First-principles data

cubic RuSi in Pm-3m, neutral Si vacancy / optB86b-vdW on r2SCAN geometries (remark: not checked against measurements) / formation energy referenced to bulk Si 0.60 eV
interstitial gallium near the interface between amorphous HfO2 and the underlying amorphous In3GaZn2O8, 0.1 Å into the amorphous HfO2 from interface 2, bonded to 5 O at charge +3, Fermi level at the VBM of amorphous In3GaZn2O8, against α-Ga / HISS (remark: one site in one model; includes a wider rearrangement of the stack; not converged with the cell's size; a hybrid's energy for a metal is a doubtful reference; not checked against measurements) / formation energy, charge state +3 -10.02 eV
CHOH on Ru(0001) precovered with C8H12 (1,5-cyclooctadiene) at 1.3 per nm², 1.59 nm² cell, cod: 1,5-cyclooctadiene / r2SCAN+rVV10//rev-vdW-DF2 (remark: the same calculation in rev-vdW-DF2 missed its lab check on clean surfaces; an adsorbed state may be short-lived) / energy of formation from CH4(g), H2O(g) and H2(g) 1.42 eV
Co(0001) with adsorbed PFO / optB88-vdW//rev-vdW-DF2 (remark: the same calculation in rev-vdW-DF2 missed its lab check) / ΔE_form (ref. H2O(g), PH3(g), HF(g), H2(g)) -2.03 eV